Computed values

Calculations on hexagonal TiCrC [P-62m] with r2SCAN meta-GGA yield a net moment of 0.43 μB/atom. Calculations on tetragonal Cu2InO4 [I41/a] with r2SCAN meta-GGA yield a net moment of 0.00 μB/atom. With r2SCAN+U+rVV10, we obtain for orthorhombic ordered TiI0.5Br1.5 [Pmn21] a net moment of 0.00 μB/atom. With r2SCAN meta-GGA, we obtain for orthorhombic Co5Al6 [Immm] a net moment of 0.00 μB/atom. With r2SCAN+rVV10, we obtain for monoclinic MnAsTe4 [P2/m] a net moment of 0.44 μB/atom. With r2SCAN+rVV10, we obtain for monoclinic Y2Br5 [P21/m] a net moment of 0.00 μB/atom. With r2SCAN+rVV10, we obtain for orthorhombic Ba2MnTe3 [Pnma] a net moment of 0.00 μB/atom. With r2SCAN+U, we obtain for perovskite MnVO3 [Pnma] a net moment of 0.00 μB/atom.